Computed values

bare (-111)-oriented monoclinic HfO2 surface, recoil ejection of Hf from the surface, Hf atom 0.91 Å below the topmost atom, with 6 Hf-O bonds to the surface, recoil along the outward surface normal, 1.31 nm² cell, 0 K
functional: HSE06 on r²SCAN geometries
remark: not checked against measurements
unrelaxed removal energy of neutral Hf (all atoms fixed): 24.69 eV

ZrN in #225, Co diffusion via vacancies, Zr-site species + V_Zr pair, chemical-potential range cut off by elemental precipitation or spontaneous vacancies, stability against other compounds not imposed
functional: r2SCAN
remark: this method missed its lab check; diffusion in real samples may be far faster
diffusion activation energy at the equilibrium vacancy concentration under Zr-rich conditions: 5.25 eV
diffusion activation energy at the equilibrium vacancy concentration under N-rich conditions: 3.03 eV

Ga-As bond breaking by OH⁻(aq) in GaAs modeled as a Ga(OH)2(H2O)-AsH2 cluster, 1 further explicit water, etchant at 1 mol/L, hydrolysis
functional: ωB97M-V/SMD//B3LYP-D4
remark: this method missed its lab check; the metal has fewer neighbors than in many solids, so may react far more easily than its film; the metal may hold too few waters; with so few waters the separated reactants lie too high, so the etchant seems too reactive; ωB97M-V's barriers on metals are below measured ones
gas-phase electronic contribution to the activation free energy at 25 °C: 74.1 kJ mol⁻¹
contribution of implicit solvation to the free energy of activation at 25 °C: 13.5 kJ mol⁻¹
ZPE part of the Gibbs barrier (25 °C): -0.7 kJ mol⁻¹
thermal enthalpy contribution to ΔG‡ at 25 °C: -2.4 kJ mol⁻¹
entropy correction (-TΔS) to the Gibbs activation energy at 25 °C: 4.7 kJ mol⁻¹

cyclo[CCH(O)CH2CH2CCHCH2CH2]* + * → cyclo[CCH(O)CH2CH2CCHCH2CH]* + H* over Ir(111)
functional: harmonic transition-state theory on RPBE//rev-vdW-DF2
log10 of the forward rate constant in s⁻¹ at 200 °C: 11.4
log10 of the forward rate constant in s⁻¹ at 300 °C: 11.7
log10 of the forward rate constant in s⁻¹ at 400 °C: 11.9
log10 of the backward rate constant in site⁻¹ s⁻¹ at 300 °C and unit coverages: 6.0